Computed values

NbVO₄ (C2/c)
functional: r²SCAN+U
magnitude of CQ(V): 9.54 MHz
frequency of the uppermost V NQR line: 1.99 MHz

Ru₂WAl (Fm3̄m)
functional: r²SCAN
real permittivity ε′ at 633 nm: 25
Im(ε) at 633 nm: 16